First-principles data

formula; symmetry; system; method; remark; result
monoclinic HfO2; P21/c; interstitial Ta, net spin 0 μB at charge +3 and 1 μB at charge +2; r2SCAN meta-GGA; "the spin is unsure; a lower electronic state was found; the host also self-traps holes; such barriers missed their lab check, and real ones can be far lower"; "classical capture barrier from the configuration-coordinate curves (hole capture at charge +2) 1.03 eV; Marcus capture barrier (hole capture at charge +2) 0.80 eV"
Si; -; substitutional Au impurity adjacent to a substitutional C impurity (AuSi–CSi), spin magnetic moments of 0 and 1 μB in charge states +1 and 0, respectively; DD-r2SCAN; "from an extrapolated curve; such barriers missed their lab check, and real ones can be far lower"; classical capture barrier from the configuration-coordinate curves (electron capture at charge +1) 1.72 eV
4H-SiC; -; Tc at the Si position (TcSi), k configuration on the Si sublattice, M(q = +1) = 2 μ_B, M(q = 0) = 1 μ_B; HSE06 hybrid DFT; "from an extrapolated curve; such barriers missed their lab check, and real ones can be far lower"; classical capture barrier from the configuration-coordinate curves (electron capture at charge +1) 1.88 eV
beta-Si3N4; P63/m; P on N's site, on the N site with 3 Si neighbours at a mean 1.74 Å, net spin 0 μB at charge 0 and 1 μB at charge -1; DD-r2SCAN; "one charge is never the lowest (negative U); the carrier changes its orbital on the way; from an extrapolated curve; such barriers missed their lab check, and real ones can be far lower"; classical capture barrier from the configuration-coordinate curves (electron capture at charge 0) 0.03 eV
α-quartz SiO₂; -; Re at the Si position (ReSi), total magnetic moment 4 μB for q = -1 and 3 μB for q = -2, metastable configuration at q = -1; DD-r2SCAN; "a lower electronic state was found; one vibration describes it poorly; such barriers missed their lab check, and real ones can be far lower"; "classical capture barrier from the configuration-coordinate curves (electron capture at charge -1) 0.05 eV; Marcus capture barrier (electron capture at charge -1) 0.05 eV; Marcus capture barrier (hole capture at charge -2) 2.21 eV"
GaN; -; Ir at the Ga position (IrGa), spin magnetic moments of 2 and 3 μB in charge states 0 and -1, respectively; HSE06 hybrid DFT; such barriers missed their lab check, and real ones can be far lower; "classical capture barrier from the configuration-coordinate curves (electron capture at charge 0) 0.00 eV; Marcus capture barrier (electron capture at charge 0) 0.00 eV; Marcus capture barrier (hole capture at charge -1) 1.39 eV"